Calculated properties

LaIrAl2(11-20) surface (R3m), 8.7 Å thick layer by hybrid DFT (HSE06) => average DOS within approximately ±0.2 eV of the Fermi level 0.422 states/eV per atom
Ba2TiSnO6 (Fm-3m), neutral H(i), cell size N_atoms = 40 by PBEsol+DMFT => maximum dynamically screened moment of a d shell in the paramagnetic state 0.959 Bohr magnetons, instantaneous d-shell moment (maximum over sites) 1.397 Bohr magnetons
Ag5AuSn2 (Amm2) by PET-OMat-S (machine-learned potential) (remark: doubtful: the cell and its end members may not have kept one structure) => mixing enthalpy with respect to Cmcm Au3Sn and Cmcm Ag3Sn -3.814 meV atom⁻¹
Cu3FeS4 (I-42m), Ni substituting for Fe, 1 in 4 by DFT (PBEsol) => a-axis length 5.146 Å, length of lattice vector c 10.07 Å, average distance from the dopant site to its 4 nearest neighbors 2.141 Å, lattice volume change on a per-atom basis -0.471 %
ScTeS (Cmcm), Br(Te), 1 in every 12 substituted by DFT (r2SCAN) => a-axis length 3.965 Å, unit-cell edge length b 14.77 Å, length of lattice vector c 5.253 Å, average distance from the dopant site to its 4 nearest neighbors 2.956 Å, lattice volume change on a per-atom basis 0.741 %
KAgRuF6 (P312), neutral He(i), cell size N_atoms = 27 by DFT (r2SCAN) => total spin magnetic moment of the cell 6 Bohr magnetons
Sc2Te3 (P2_1/m) by SevenNet-l3i5 (machine-learned potential) => formation energy from the elements -1.24 eV atom⁻¹
NiO2 (R-3m), freestanding sheet, 1L by TASK => hole eff. mass (directional harmonic avg.) 3.815 m₀